Calculated properties

## orthorhombic Sc₃GeSe₂ (Immm)
r2SCAN+rVV10 results
density: 4.95 g/cm³
energy above competing phases: -21 meV/atom
cohesive energy: 5.30 eV/atom
states at Fermi level: 0.31 per eV per atom